LAK on r²SCAN geometries run on InGaZnO4 in a low-density amorphous state at 5.24 g/cm³, hydroxyl's O at interstitial H (charge +1) (remark: such values missed their lab check; a learned potential made the glass; some sites aren't minima in HSE06; some sites include a lasting rearrangement of the glass) finished: size of the quadrupole coupling C_Q of ¹⁷O (mean over the 6 sites where it's bonded to 2 In and 1 Zn) = 5.95 MHz, size of the quadrupole coupling C_Q of ¹⁷O (mean over the 3 sites where it's bonded to 1 In and 1 Ga) = 6.44 MHz, size of the quadrupole coupling C_Q of ¹⁷O (mean over the 3 sites where it's bonded to 1 In, 1 Ga and 1 Zn) = 6.11 MHz, size of the quadrupole coupling C_Q of ¹⁷O (mean over the 3 sites where it's bonded to 1 In and 2 Zn) = 6.50 MHz